Computed values

crystal	space group	system	functional	P–N bond length at the defect [Å]
β-Si₃N₄	-	point defect P_N, C3-symmetric defect with net charge +2	HSE06 at r²SCAN's lattice	1.834
zircon-type HfSiO₄	-	(N_O + P_Si) complex, Cs-symmetric defect, net charge -2	RPBE at r²SCAN's lattice	1.571
alpha-quartz SiO₂	P3₂21	(N_O + P_Si) complex, C1-symmetric defect with net charge 0	PBEsol at r²SCAN's lattice	1.527